Calculated properties

At the HSE06+BSE level, AlN (R3m) (at 5 GPa) shows a n_BSE(589 nm) of 2.162. Measurements on AlN (wurtzite, P63mc) at ambient pressure find a refractive index of 2.15 (300 K, infrared). According to DFT-PBEsol, Ta4N3 (I4/mmm) (+1.6% uniaxial strain along [001]) has a volume per atom of 12 A^3/atom. At the DFT-HSE06 level, MnMgC2O6 (R-3) (remark: without LO-TO splitting) shows a highest Γ-point phonon frequency of 1482 1/cm. According to HSE06+D3(BJ), ClF5 (Cmc21) has a theoretical smallest direct gap of 5.870 eV. According to DFT-HSE06, In3Al3GaSbAs6 (Cm) has an E_f of -0.4 eV per atom. At the DFT-HSE06 level, Ta3Pd (Pm-3n) shows a volume per atom of 17 A^3/atom. At the PBEsol+DMFT level, Sr2CuO2F2 (I4/mmm) shows a theoretical Eg of 0.0 eV. According to DFT-HSE06, ordered Cd0.25Hg0.5Zn0.25Te (P-4m2) (biaxial ε∥ = -2%, (110) plane) has a cell parameter a of 4.574 Å, a length of lattice vector c of 12.68 Å, a density of 6.825 g/cm^3, a mean distance to the closest neighbouring atom of 2.766 Å, a shortest Zn nearest-neighbour distance of 2.684 Å and a longest Zn–neighbour distance in the first coordination sphere of 2.684 Å. According to DFT-PBEsol, In2YNaCl6 (R3) has a volume per atom of 29 A^3/atom. At the DD-RSH-CAM level, AlNH2 (P3m1) (at the lattice parameters of GaNH2) shows a theoretical Eg of 6.9 eV. According to PET-MAD-S 1.6 (machine-learned potential), InYN2 (Pmn21) has a G_Hill of 37.63 GPa, a Hill-averaged Young's modulus of 102.3 GPa, a ν_VRH of 0.359, a polycrystalline P-wave velocity of 5.493 km s⁻¹, a transverse wave speed cT in a polycrystalline solid of 2.576 km s⁻¹ and an elastic-constant Debye temperature TD of 336.0 K. At the r2SCANh level, ordered GeS0.5Se1.5 (Cm) shows a theoretical smallest direct gap of 2.184 eV. At the PET-MAD-S 1.6 (machine-learned potential) level, ordered CdGeAs0.5P1.5 (C2) shows a volume per atom of 23 A^3/atom. At the MS1 level, ordered K0.5Rb0.5AlO2 (I-4) shows an electron effective mass of 0.41 m0. According to RPA@r2SCAN, HfScN2 (P63/mmc) has a total energy with respect to the P4/mmm structure of 86.54 meV/atom. According to DFT-r2SCAN, Fe3Ru3Zr2HfSi3 (Imm2) has an E_f of -0.5 eV per atom. According to DFT (LDA), ordered Cd0.25Hg0.75S0.25Te0.75 (R3m) has a bulk elastic modulus of 49 GPa. According to DFT-HSE06, AgInTeSe (P1) (remark: doubtful: it includes the strain energy of another functional's geometry) has an E_f of -0.3 eV per atom. At the rVV10 level, N3Cl (Cmc21) (remark: without LO-TO splitting) shows a highest Γ-point phonon frequency of 2069 1/cm. At the DFT-r2SCAN level, LuRuSn (P4/nmm) shows a bulk resistivity at room temperature of 33 micro-ohm cm. According to HISS, AlFe4VSi2 (R-3m) (biaxial ε∥ = -2.25%, (10-10) plane) has a volume per atom of 10 A^3/atom. According to DFT-r2SCAN, ordered PtSi0.5Ge1.5 (P3m1) has an E_f of -0.1 eV per atom. According to DFT-r2SCAN, W3Ta2Ti (P4/mmm) has a density of 16.10 g/cm^3, a mean distance to the closest neighbouring atom of 2.775 Å, a cell parameter a of 3.218 Å, a length of lattice vector c of 9.571 Å and an average distance from the W site to its 8 nearest neighbors of 2.779 Å. According to DFT (LDA), K2MgZnSTe2 (Cm) (remark: doubtful: it includes the strain energy of another functional's geometry) has an E_f of -1.0 eV per atom.